First-principles data

bixbyite Y₂O₃(111) with a bridging hydroxyl coverage of 3.1 OH/nm², reaction O-H* + SiH3(NiPr2) → O-SiH3* + HNiPr2 (first ligand exchange), 1.94 nm² slab cell by transition-state theory on rev-vdW-DF2//r2SCAN+rVV10 (remark: r2SCAN+rVV10 missed its lab check on barriers; a higher saddle may lie on the way; the products lie above the transition state) → base-10 logarithm of the rate constant (s⁻¹) at 100 °C, with the adsorbed state as the initial state 1.5, base-10 logarithm of the rate constant (s⁻¹) at 200 °C, with the adsorbed state as the initial state 3.8, base-10 logarithm of the rate constant (s⁻¹) at 300 °C, with the adsorbed state as the initial state 5.3, base-10 logarithm of the rate constant (s⁻¹) at 400 °C, with the adsorbed state as the initial state 6.4
wurtzite zinc(II) oxide, Ru incorporated on the Zn sublattice, Δμi = 0 for all elements, relative to the elemental phases by HSE06 (remark: a hybrid suits this metal reservoir poorly; not checked against measurements) → formation energy (EF = Eg/2) 2.63 eV, preferred defect charge q with the electron chemical potential at mid-gap 2 e, formation energy E_f of the defect with charge +3 for a Fermi level at the top of the valence band -0.06 eV, formation energy E_f of the defect with charge +2 for a Fermi level at the top of the valence band 0.09 eV, formation energy E_f of the defect with charge +1 for a Fermi level at the top of the valence band 1.90 eV
α-Al2O3 (space group R-3c), La on Al's site next to Si on Al's site, charge -1, C1 symmetry, atom: the defect's Si, with 3 O as neighbours by r2SCAN → highest single-atom vibrational wavenumber with all other atoms frozen 600 cm-1, Einstein wavenumber along the intermediate principal axis (all other atoms fixed) 565 cm-1, lowest vibrational wavenumber from the single-atom partial Hessian (all other atoms frozen) 513 cm-1
amorphous InGaZnO_x (In/Ga/Zn molar ratio 5/1/6), Zn atom (neighbours O at 1.92, 2.02 and 2.04 Å; H at 1.63 Å; nearest metal Zn at 2.91 Å; 1.63 Å from the defect) at interstitial H (charge -1; as H on metal; nearest metals Zn at 1.6 Å, Zn at 1.9 Å, In at 2.0 Å, Zn at 2.2 Å and In at 3.4 Å) by r2SCAN ΔSCF (remark: not checked against measurements; a learned potential made the glass; usually not the lowest form at this charge; without the cell's charged background, about 0.2 eV higher per unit of positive charge) → Zn 2p core-level binding energy shift relative to the Zn average in the defect-free film 0.49 eV
H at an interstitial site in amorphous In-W oxide (In:W = 5:1 at. ratio), sample #1 (165 atoms), Fermi level at the CBM, relative to ½H₂ by r2SCAN (remark: a learned potential made the glass; the activation energy is too high, to judge by measurements on In-Ga-Zn oxides) → formation plus migration energy for long-range diffusion, from the lowest-energy site, charge state +1 0.26 eV
N replacing O near the interface of an amorphous Al₂O₃ layer on amorphous In₃GaZn₂O₈, 4-coordinated site (all Al) in amorphous Al₂O₃, 5.3 Å away from interface 1 by HISS (remark: one site in one model; the same calculation in HSE06 missed its lab check) → Hubbard U of the defect level, U_eff, with q = 0 as the middle charge state 0.69 eV
Ta2N (space group P-3m1), randomly placed F atoms on N sites, 12.1 per 100 lattice sites, or 36% of the N sites by LDA on PBEsol geometries (remark: the lattice partly rebuilt itself on relaxing; a cell changed shape, which a film might not allow) → DOS at EF 0.49 states/(eV atom)
(100) surface of LiF, ligand transfer F* + SiH2Cl2 → Cl* + SiH2FCl, which hands Cl to a top Li atom (originally bonded to 5 F), lateral cell area of 1.18 nm² by r2SCAN+rVV10 → zero-point energy change upon adsorption prior to reaction 0.02 eV, ZPVE correction to ΔE_rxn (separated products relative to separated reactants) 0.01 eV
amorphous Ga-Zn oxide (Ga:Zn = 1:5), Ga atom (with a share of the trapped electrons; neighbours O at 1.91, 1.98 and 1.99 Å; nearest metal Zn at 2.44 Å; 1.62 Å from the defect) at an O vacancy holding one H (charge -1; as H on metal; the missing O was bonded to 1 Ga and 3 Zn; nearest metals Ga at 1.6 Å, Zn at 1.8 Å, Zn at 2.1 Å, Zn at 2.7 Å and Ga at 3.2 Å) by LAK ΔSCF on r2SCAN geometries (remark: not checked against measurements; a learned potential made the glass; metals trap two of the electrons, and in HSE06 such forms are almost never as stable as charge +1; without the cell's charged background, about 0.2 eV higher per unit of positive charge) → Ga 2p core-level binding energy shift relative to the Ga average in the defect-free film -0.37 eV
gas-phase abstraction Hf(N(CH3)2)3Cp + CH3 → Hf(CH3NCH2)(N(CH3)2)2Cp + CH4 by transition-state theory with Eckart tunneling on PW6B95-D3(BJ)//ωB97X-D3(BJ) (remark: not checked against measurements) → log₁₀ of the rate coefficient in cm³ molecule⁻¹ s⁻¹ at 100 °C in the high-pressure limit -15.7, log₁₀ of the rate coefficient in cm³ molecule⁻¹ s⁻¹ at 200 °C in the high-pressure limit -15.3, log₁₀ of the rate coefficient in cm³ molecule⁻¹ s⁻¹ at 300 °C in the high-pressure limit -15.0, log₁₀ of the rate coefficient in cm³ molecule⁻¹ s⁻¹ at 400 °C in the high-pressure limit -14.7
Al/Cl co-substituted polar orthorhombic ZrO₂, Al at 3.12% of the cation sublattice and Cl at 1.56% of the anion sublattice, 0 GPa, Zr₃₁AlO₆₃Cl quasirandom supercell, single configuration by HSE06 → tr(ε^S)/3 (static, relative) 25.3, low-frequency dielectric constant along [100], the long axis, at constant strain 20.5, clamped static relative permittivity along b 27.2, ε33^S (static, polar axis c) 28.3
reaction Ru(C6H6)(chd)* → Ru(cyclo[CCHCHCHCHCH])(chd)* + H* on Al-terminated RuAl(100) precovered with 1.2 chd per nm², 1.61 nm² cell, chd: 1,3-cyclohexadiene by RPBE//rev-vdW-DF2 (remark: the barrier may be too low, as DFT didn't follow the whole path; the reactant is unbound in this method, so this means little) → transition-state energy relative to the adsorbed reactant 1.34 eV